Calculated properties

| Compound | Symmetry | Case | Method | Remark | Result | experimental value |
|---|---|---|---|---|---|---|
| S<sub>8</sub>SnTi<sub>2</sub>Zr | No. 12 | +3% shear strain between [010] and [001] | r2SCAN | - | ⟨d<sub>NN</sub>⟩ 2.464 Å; shortest center-to-vertex distance in the S coordination polyhedron 2.440 Å; largest S–ligand distance in the first coordination shell 2.584 Å | - |
| C38-type manganese aluminum germanide | - | - | HISS | - | total magnetic moment per atom 1.09 μB/atom | saturation moment per atom 0.567 μB (Cu2Sb type, spontaneous moment) |
| Mo2CAs | Pmm2 | - | MACE-MPA-0 (machine-learned potential) | doubtful: it relaxed to a cell whose proportions differ from the given one's by over 8%; without LO-TO splitting | top zone-centre optical mode 521 cm^-1 | - |
| BePb<sub>3</sub>STe<sub>3</sub> | No. 160 | - | PET-OMAD-S (machine-learned potential) | - | G<sub>H</sub> 6.79 GPa; Young's modulus E in the Hill approximation 18.98 GPa; C11 41.85 GPa; C12 24.01 GPa; C13 20.08 GPa; C33 71.49 GPa | - |